When BrF2IO2Pb4 in Cmm2 is calculated with DFT-LDA (remark: doubtful: it includes the strain energy of another functional's geometry), the energy of mixing from Pb2OFI and Pb2OFBr in the Cmme structure is 4.951 meV/atom.